Calculated properties

gaseous SiCl(NH3), name: amminechlorosilicon by binary-encounter-Bethe (BEB) theory on Hartree-Fock orbitals with an ωB97M-V threshold (remark: not checked against measurements) => total electron-impact ionization cross section at 8 eV 0.648 Å², total electron-impact ionization cross section at 10 eV 1.34 Å², total electron-impact ionization cross section at 12 eV 2.20 Å², total electron-impact ionization cross section at 15 eV 3.84 Å², total electron-impact ionization cross section at 20 eV 6.07 Å², total electron-impact ionization cross section at 30 eV 8.92 Å²
gaseous W(CO)3(N2), name: tricarbonyl(dinitrogen)tungsten by binary-encounter-Bethe (BEB) theory on Hartree-Fock orbitals with an ωB97M-V threshold (remark: not checked against measurements; its ionization threshold is unsure; Hartree-Fock's electronic state may differ from DFT's) => total electron-impact ionization cross section at 8 eV 0.0492 Å², total electron-impact ionization cross section at 10 eV 1.05 Å², total electron-impact ionization cross section at 12 eV 2.12 Å², total electron-impact ionization cross section at 15 eV 3.43 Å², total electron-impact ionization cross section at 20 eV 5.94 Å², total electron-impact ionization cross section at 30 eV 10.8 Å²
gaseous InEtCl, name: chloro(ethyl)indium by binary-encounter-Bethe (BEB) theory on Hartree-Fock orbitals with an ωB97M-V threshold (remark: not checked against measurements) => total electron-impact ionization cross section at 8 eV 0.0357 Å², total electron-impact ionization cross section at 10 eV 0.361 Å², total electron-impact ionization cross section at 12 eV 0.927 Å², total electron-impact ionization cross section at 15 eV 2.50 Å², total electron-impact ionization cross section at 20 eV 5.45 Å², total electron-impact ionization cross section at 30 eV 9.27 Å²
gaseous LaBr2, name: lanthanum dibromide by binary-encounter-Bethe (BEB) theory on Hartree-Fock orbitals with an ωB97M-V threshold (remark: not checked against measurements; Hartree-Fock's electronic state may differ from DFT's) => total electron-impact ionization cross section at 8 eV 0.867 Å², total electron-impact ionization cross section at 10 eV 1.55 Å², total electron-impact ionization cross section at 12 eV 2.66 Å², total electron-impact ionization cross section at 15 eV 5.53 Å², total electron-impact ionization cross section at 20 eV 8.98 Å², total electron-impact ionization cross section at 30 eV 12.4 Å²
gaseous Co(CO)(NO)(CNMe), name: carbonyl(methyl isocyanide)(nitrosyl)cobalt by binary-encounter-Bethe (BEB) theory on Hartree-Fock orbitals with an ωB97M-V threshold (remark: not checked against measurements; its ionization threshold is unsure; Hartree-Fock's electronic state may differ from DFT's; spin-contaminated) => total electron-impact ionization cross section at 8 eV 0.145 Å², total electron-impact ionization cross section at 10 eV 0.399 Å², total electron-impact ionization cross section at 12 eV 0.781 Å², total electron-impact ionization cross section at 15 eV 1.47 Å², total electron-impact ionization cross section at 20 eV 3.45 Å², total electron-impact ionization cross section at 30 eV 7.46 Å²
gaseous Ru(acac)2(CO)2, name: bis(acetylacetonato)dicarbonylruthenium by binary-encounter-Bethe (BEB) theory on Hartree-Fock orbitals with an ωB97M-V threshold (remark: not checked against measurements; Hartree-Fock's electronic state may differ from DFT's) => total electron-impact ionization cross section at 8 eV 0.0110 Å², total electron-impact ionization cross section at 10 eV 0.540 Å², total electron-impact ionization cross section at 12 eV 1.45 Å², total electron-impact ionization cross section at 15 eV 3.71 Å², total electron-impact ionization cross section at 20 eV 10.3 Å², total electron-impact ionization cross section at 30 eV 22.0 Å²
gaseous SiMe2(OtBu), name: (tert-butoxo)dimethylsilicon by binary-encounter-Bethe (BEB) theory on Hartree-Fock orbitals with an ωB97M-V threshold (remark: not checked against measurements) => total electron-impact ionization cross section at 8 eV 0.228 Å², total electron-impact ionization cross section at 10 eV 0.615 Å², total electron-impact ionization cross section at 12 eV 1.00 Å², total electron-impact ionization cross section at 15 eV 2.35 Å², total electron-impact ionization cross section at 20 eV 6.89 Å², total electron-impact ionization cross section at 30 eV 13.7 Å²
gaseous SiH2(NMe2), name: (dimethylamido)dihydridosilicon by binary-encounter-Bethe (BEB) theory on Hartree-Fock orbitals with an ωB97M-V threshold (remark: not checked against measurements) => total electron-impact ionization cross section at 8 eV 0.188 Å², total electron-impact ionization cross section at 10 eV 0.574 Å², total electron-impact ionization cross section at 12 eV 1.05 Å², total electron-impact ionization cross section at 15 eV 2.11 Å², total electron-impact ionization cross section at 20 eV 4.61 Å², total electron-impact ionization cross section at 30 eV 8.36 Å²
gaseous ZrCl(OEt), name: chloro(ethoxo)zirconium by binary-encounter-Bethe (BEB) theory on Hartree-Fock orbitals with an ωB97M-V threshold (remark: not checked against measurements; its ionization threshold is unsure; Hartree-Fock's electronic state may differ from DFT's; a ground state's spin is unsure) => total electron-impact ionization cross section at 8 eV 0.367 Å², total electron-impact ionization cross section at 10 eV 0.953 Å², total electron-impact ionization cross section at 12 eV 1.50 Å², total electron-impact ionization cross section at 15 eV 3.23 Å², total electron-impact ionization cross section at 20 eV 6.41 Å², total electron-impact ionization cross section at 30 eV 10.7 Å²
gaseous Pt(PMe3), name: (trimethylphosphine)platinum by binary-encounter-Bethe (BEB) theory on Hartree-Fock orbitals with an ωB97M-V threshold (remark: not checked against measurements; its ionization threshold is unsure; Hartree-Fock's electronic state may differ from DFT's) => total electron-impact ionization cross section at 8 eV 0.332 Å², total electron-impact ionization cross section at 10 eV 1.35 Å², total electron-impact ionization cross section at 12 eV 2.76 Å², total electron-impact ionization cross section at 15 eV 5.04 Å², total electron-impact ionization cross section at 20 eV 9.43 Å², total electron-impact ionization cross section at 30 eV 15.4 Å²
gaseous HfI, name: hafnium monoiodide by binary-encounter-Bethe (BEB) theory on Hartree-Fock orbitals with an ωB97M-V threshold (remark: not checked against measurements; its ionization threshold is unsure; Hartree-Fock's electronic state may differ from DFT's) => total electron-impact ionization cross section at 8 eV 0.340 Å², total electron-impact ionization cross section at 10 eV 1.34 Å², total electron-impact ionization cross section at 12 eV 2.84 Å², total electron-impact ionization cross section at 15 eV 5.26 Å², total electron-impact ionization cross section at 20 eV 7.96 Å², total electron-impact ionization cross section at 30 eV 10.5 Å²
gaseous MoCp(NH2), name: amido(cyclopentadienyl)molybdenum by binary-encounter-Bethe (BEB) theory on Hartree-Fock orbitals with an ωB97M-V threshold (remark: not checked against measurements; Hartree-Fock's electronic state may differ from DFT's) => total electron-impact ionization cross section at 8 eV 0.296 Å², total electron-impact ionization cross section at 10 eV 1.09 Å², total electron-impact ionization cross section at 12 eV 2.53 Å², total electron-impact ionization cross section at 15 eV 4.65 Å², total electron-impact ionization cross section at 20 eV 8.58 Å², total electron-impact ionization cross section at 30 eV 14.1 Å²
gaseous SiMe3(NC4H8), name: trimethyl(pyrrolidino)silane by binary-encounter-Bethe (BEB) theory on Hartree-Fock orbitals with an ωB97M-V threshold (remark: not checked against measurements) => total electron-impact ionization cross section at 8 eV 0.00491 Å², total electron-impact ionization cross section at 10 eV 0.393 Å², total electron-impact ionization cross section at 12 eV 0.832 Å², total electron-impact ionization cross section at 15 eV 2.70 Å², total electron-impact ionization cross section at 20 eV 8.02 Å², total electron-impact ionization cross section at 30 eV 15.9 Å²
gaseous GeMe2I, name: iododimethylgermanium by binary-encounter-Bethe (BEB) theory on Hartree-Fock orbitals with an ωB97M-V threshold (remark: not checked against measurements) => total electron-impact ionization cross section at 8 eV 0.0505 Å², total electron-impact ionization cross section at 10 eV 0.466 Å², total electron-impact ionization cross section at 12 eV 1.67 Å², total electron-impact ionization cross section at 15 eV 3.80 Å², total electron-impact ionization cross section at 20 eV 7.32 Å², total electron-impact ionization cross section at 30 eV 11.7 Å²
gaseous Ru(CO)(CNMe), name: carbonyl(methyl isocyanide)ruthenium by binary-encounter-Bethe (BEB) theory on Hartree-Fock orbitals with an ωB97M-V threshold (remark: not checked against measurements; Hartree-Fock's electronic state may differ from DFT's; a ground state's spin is unsure) => total electron-impact ionization cross section at 8 eV 0.364 Å², total electron-impact ionization cross section at 10 eV 1.22 Å², total electron-impact ionization cross section at 12 eV 2.32 Å², total electron-impact ionization cross section at 15 eV 3.93 Å², total electron-impact ionization cross section at 20 eV 6.87 Å², total electron-impact ionization cross section at 30 eV 11.4 Å²
gaseous Ru(acac)3, name: tris(acetylacetonato)ruthenium by binary-encounter-Bethe (BEB) theory on Hartree-Fock orbitals with an ωB97M-V threshold (remark: not checked against measurements; Hartree-Fock's electronic state may differ from DFT's) => total electron-impact ionization cross section at 8 eV 0.280 Å², total electron-impact ionization cross section at 10 eV 1.12 Å², total electron-impact ionization cross section at 12 eV 2.42 Å², total electron-impact ionization cross section at 15 eV 5.46 Å², total electron-impact ionization cross section at 20 eV 14.3 Å², total electron-impact ionization cross section at 30 eV 28.9 Å²
gaseous InMe2(NMe3), name: dimethyl(trimethylamine)indium by binary-encounter-Bethe (BEB) theory on Hartree-Fock orbitals with an ωB97M-V threshold (remark: not checked against measurements) => total electron-impact ionization cross section at 8 eV 0.670 Å², total electron-impact ionization cross section at 10 eV 1.35 Å², total electron-impact ionization cross section at 12 eV 2.22 Å², total electron-impact ionization cross section at 15 eV 3.88 Å², total electron-impact ionization cross section at 20 eV 8.13 Å², total electron-impact ionization cross section at 30 eV 14.4 Å²
gaseous WCp(NO), name: (cyclopentadienyl)(nitrosyl)tungsten by binary-encounter-Bethe (BEB) theory on Hartree-Fock orbitals with an ωB97M-V threshold (remark: not checked against measurements; its ionization threshold is unsure; Hartree-Fock's electronic state may differ from DFT's; a ground state's spin is unsure; spin-contaminated) => total electron-impact ionization cross section at 8 eV 0.208 Å², total electron-impact ionization cross section at 10 eV 0.663 Å², total electron-impact ionization cross section at 12 eV 1.82 Å², total electron-impact ionization cross section at 15 eV 3.63 Å², total electron-impact ionization cross section at 20 eV 7.08 Å², total electron-impact ionization cross section at 30 eV 12.4 Å²
gaseous Ga(NEt2), name: (diethylamido)gallium by binary-encounter-Bethe (BEB) theory on Hartree-Fock orbitals with an ωB97M-V threshold (remark: not checked against measurements) => total electron-impact ionization cross section at 8 eV 0.0711 Å², total electron-impact ionization cross section at 10 eV 0.789 Å², total electron-impact ionization cross section at 12 eV 1.60 Å², total electron-impact ionization cross section at 15 eV 3.07 Å², total electron-impact ionization cross section at 20 eV 6.47 Å², total electron-impact ionization cross section at 30 eV 11.4 Å²
gaseous Ta(NEt2)2, name: bis(diethylamido)tantalum by binary-encounter-Bethe (BEB) theory on Hartree-Fock orbitals with an ωB97M-V threshold (remark: not checked against measurements; Hartree-Fock's electronic state may differ from DFT's) => total electron-impact ionization cross section at 8 eV 0.958 Å², total electron-impact ionization cross section at 10 eV 2.18 Å², total electron-impact ionization cross section at 12 eV 3.60 Å², total electron-impact ionization cross section at 15 eV 6.34 Å², total electron-impact ionization cross section at 20 eV 12.8 Å², total electron-impact ionization cross section at 30 eV 22.3 Å²
gaseous SiHMe2, name: hydridodimethylsilicon by binary-encounter-Bethe (BEB) theory on Hartree-Fock orbitals with an ωB97M-V threshold (remark: not checked against measurements) => total electron-impact ionization cross section at 8 eV 0.0901 Å², total electron-impact ionization cross section at 10 eV 0.482 Å², total electron-impact ionization cross section at 12 eV 0.820 Å², total electron-impact ionization cross section at 15 eV 1.76 Å², total electron-impact ionization cross section at 20 eV 4.10 Å², total electron-impact ionization cross section at 30 eV 7.28 Å²
gaseous Ru(EtCp)(CO)2, name: dicarbonyl(ethylcyclopentadienyl)ruthenium by binary-encounter-Bethe (BEB) theory on Hartree-Fock orbitals with an ωB97M-V threshold (remark: not checked against measurements; Hartree-Fock's electronic state may differ from DFT's) => total electron-impact ionization cross section at 8 eV 0.147 Å², total electron-impact ionization cross section at 10 eV 0.595 Å², total electron-impact ionization cross section at 12 eV 1.55 Å², total electron-impact ionization cross section at 15 eV 3.48 Å², total electron-impact ionization cross section at 20 eV 8.12 Å², total electron-impact ionization cross section at 30 eV 16.0 Å²
gaseous ReMe4, name: tetramethylrhenium by binary-encounter-Bethe (BEB) theory on Hartree-Fock orbitals with an ωB97M-V threshold (remark: not checked against measurements; Hartree-Fock's electronic state may differ from DFT's) => total electron-impact ionization cross section at 8 eV 0.243 Å², total electron-impact ionization cross section at 10 eV 0.599 Å², total electron-impact ionization cross section at 12 eV 1.17 Å², total electron-impact ionization cross section at 15 eV 2.89 Å², total electron-impact ionization cross section at 20 eV 7.24 Å², total electron-impact ionization cross section at 30 eV 13.0 Å²
gaseous IrCp(OH2), name: aqua(cyclopentadienyl)iridium by binary-encounter-Bethe (BEB) theory on Hartree-Fock orbitals with an ωB97M-V threshold (remark: not checked against measurements; Hartree-Fock's electronic state may differ from DFT's; a ground state's spin is unsure) => total electron-impact ionization cross section at 8 eV 0.923 Å², total electron-impact ionization cross section at 10 eV 2.13 Å², total electron-impact ionization cross section at 12 eV 3.80 Å², total electron-impact ionization cross section at 15 eV 6.19 Å², total electron-impact ionization cross section at 20 eV 10.3 Å², total electron-impact ionization cross section at 30 eV 16.1 Å²
gaseous SiF, name: fluorosilylidyne radical by binary-encounter-Bethe (BEB) theory on Hartree-Fock orbitals with an ωB97M-V threshold (remark: not checked against measurements) => total electron-impact ionization cross section at 8 eV 0.156 Å², total electron-impact ionization cross section at 10 eV 0.573 Å², total electron-impact ionization cross section at 12 eV 0.928 Å², total electron-impact ionization cross section at 15 eV 1.53 Å², total electron-impact ionization cross section at 20 eV 2.39 Å², total electron-impact ionization cross section at 30 eV 3.61 Å²
gaseous In(NMe3), name: (trimethylamine)indium by binary-encounter-Bethe (BEB) theory on Hartree-Fock orbitals with an ωB97M-V threshold (remark: not checked against measurements) => total electron-impact ionization cross section at 8 eV 2.18 Å², total electron-impact ionization cross section at 10 eV 3.33 Å², total electron-impact ionization cross section at 12 eV 4.34 Å², total electron-impact ionization cross section at 15 eV 5.71 Å², total electron-impact ionization cross section at 20 eV 8.39 Å², total electron-impact ionization cross section at 30 eV 12.2 Å²
gaseous Co(acac), name: (acetylacetonato)cobalt by binary-encounter-Bethe (BEB) theory on Hartree-Fock orbitals with an ωB97M-V threshold (remark: not checked against measurements; Hartree-Fock's electronic state may differ from DFT's) => total electron-impact ionization cross section at 8 eV 0.328 Å², total electron-impact ionization cross section at 10 eV 0.866 Å², total electron-impact ionization cross section at 12 eV 1.53 Å², total electron-impact ionization cross section at 15 eV 2.58 Å², total electron-impact ionization cross section at 20 eV 5.28 Å², total electron-impact ionization cross section at 30 eV 9.92 Å²
gaseous Hf(NMe2)3(NEtMe), name: tris(dimethylamido)(ethylmethylamido)hafnium by binary-encounter-Bethe (BEB) theory on Hartree-Fock orbitals with an ωB97M-V threshold (remark: not checked against measurements; Hartree-Fock's electronic state may differ from DFT's) => total electron-impact ionization cross section at 8 eV 0.208 Å², total electron-impact ionization cross section at 10 eV 1.29 Å², total electron-impact ionization cross section at 12 eV 2.67 Å², total electron-impact ionization cross section at 15 eV 5.83 Å², total electron-impact ionization cross section at 20 eV 13.7 Å², total electron-impact ionization cross section at 30 eV 25.7 Å²
gaseous SiMe(OEt)2, name: diethoxo(methyl)silicon by binary-encounter-Bethe (BEB) theory on Hartree-Fock orbitals with an ωB97M-V threshold (remark: not checked against measurements) => total electron-impact ionization cross section at 8 eV 0.145 Å², total electron-impact ionization cross section at 10 eV 0.476 Å², total electron-impact ionization cross section at 12 eV 0.765 Å², total electron-impact ionization cross section at 15 eV 1.96 Å², total electron-impact ionization cross section at 20 eV 5.87 Å², total electron-impact ionization cross section at 30 eV 12.1 Å²
gaseous ScMe, name: methylscandium by binary-encounter-Bethe (BEB) theory on Hartree-Fock orbitals with an ωB97M-V threshold (remark: not checked against measurements; its ionization threshold is unsure; Hartree-Fock's electronic state may differ from DFT's; spin-contaminated) => total electron-impact ionization cross section at 8 eV 0.833 Å², total electron-impact ionization cross section at 10 eV 1.74 Å², total electron-impact ionization cross section at 12 eV 2.66 Å², total electron-impact ionization cross section at 15 eV 3.85 Å², total electron-impact ionization cross section at 20 eV 5.57 Å², total electron-impact ionization cross section at 30 eV 7.36 Å²
gaseous Mo(C6H6)(CO)3, name: (benzene)tricarbonylmolybdenum by binary-encounter-Bethe (BEB) theory on Hartree-Fock orbitals with an ωB97M-V threshold (remark: not checked against measurements; Hartree-Fock's electronic state may differ from DFT's) => total electron-impact ionization cross section at 8 eV 0.296 Å², total electron-impact ionization cross section at 10 eV 1.54 Å², total electron-impact ionization cross section at 12 eV 2.77 Å², total electron-impact ionization cross section at 15 eV 4.77 Å², total electron-impact ionization cross section at 20 eV 9.11 Å², total electron-impact ionization cross section at 30 eV 16.7 Å²
gaseous Ti(NEt2)2, name: bis(diethylamido)titanium by binary-encounter-Bethe (BEB) theory on Hartree-Fock orbitals with an ωB97M-V threshold (remark: not checked against measurements; Hartree-Fock's electronic state may differ from DFT's) => total electron-impact ionization cross section at 8 eV 0.417 Å², total electron-impact ionization cross section at 10 eV 1.12 Å², total electron-impact ionization cross section at 12 eV 2.11 Å², total electron-impact ionization cross section at 15 eV 4.66 Å², total electron-impact ionization cross section at 20 eV 11.0 Å², total electron-impact ionization cross section at 30 eV 20.4 Å²